Simulation summary

1. Mg2Sn3O8 in C2/m, at 300 K: r2SCAN cubic forces at classical thermal displacements percent of harmonic 15, four phonon percent of heat carrying phonons scattering 4, tunnelling percent of conductivity 3
2. pentatitanium trisilicide (Ti5Si3) in P63/mcm, at 600 K: r2SCAN cubic forces at classical thermal displacements percent of harmonic 18, four phonon percent of heat carrying phonons scattering 8, tunnelling percent of conductivity 6